Compound & Symmetry & Case & Theory & Result \\
\hline
WMo$_3$Si$_8$ & C2/m, No. 12 & biaxially strained by +1.6% in the (001) plane & GGA-PBEsol & DOS within ~0.4 eV of E$_F$ 0.140 states/eV per atom; energy difference ΔE with respect to the unstrained lattice 10.64 meV atom⁻¹; average in-plane normal stress (+ tensile, − compressive) 7.859 GPa \\
CaCu5-type GdCo$_5$ & - & [0001] axis strained uniaxially by -1.5% & WC & DOS within ~0.2 eV of E$_F$ 1.692 states/eV per atom; spin polarisation in the vicinity of the Fermi level -77.08 %; maximum local spin moment 6.773 Bohr magnetons \\